Within SCAN0, B8 MgTe (+1% uniaxial deformation along [1-100], cell otherwise fixed) is found to have a theoretical Eg (direct) of 3.745 eV, an E_strain of 0.609 meV atom⁻¹ and a uniaxial stress (tension positive) of 0.849 GPa. In experiments on unstrained MgTe (zincblende, F-43m), the band gap is 3.4 eV (direct, low temperature).
Within HSE06+D3(BJ), C6F8O4 in P-1, no. 2 (under 6 GPa pressure) is found to have a theoretical Eg (direct) of 4.642 eV.
Mg2HgZnS4 in Cm (+3% biaxial strain in the (010) plane) was studied in DD-RSH-CAM, where its theoretical Eg (direct) equals 2.636 eV and its median optical transition energy equals 7.750 eV.
Within rVV10, C10H14O4Pt in P-1, no. 2 (biaxially strained by -0.5% in the (001) plane) is found to have a theoretical Eg (direct) of 2.339 eV.
SSb8Se5Te6 in Cm, no. 8 (+3% uniaxial deformation along [100], cell otherwise fixed) was studied in HSE06+D3(BJ), where its theoretical Eg (direct) equals 0.760 eV.
Within HLE17, O6PbSr2Ti in R3, no. 146 (cell parameters taken from Sr2ZrPbO6) is found to have a theoretical Eg (direct) of 1.579 eV.
C20H16Br2 in P-1, no. 2 (under 1.5 GPa pressure) was studied in r²SCANh, where its theoretical Eg (direct) equals 4.157 eV.
Within PBEsol, CdMg3S4 in P-43m, no. 215 is found to have a theoretical Eg (direct) of 2.619 eV.
Within MS2, Rb2FeO4 in Cmcm (spins alternating (001) planes) is found to have a theoretical Eg (direct) of 1.875 eV.
Within r2SCAN, BaS in P63mc, no. 186 is found to have a theoretical Eg (direct) of 3.074 eV. Measurements on BaS (phase not stated) find a smallest direct gap of 3.94 eV (2 K, at X).
Within TASK, SrO in Pm-3m (at 20 GPa) is found to have a theoretical Eg (direct) of 4.171 eV. Experimentally, SrO (NaCl structure, Fm-3m) at ambient pressure has a smallest direct gap of 5.79 eV (2 K, at X).
Cu2S3Zr in Cc, no. 9 was studied in HSE06, where its theoretical Eg (direct) equals 1.865 eV.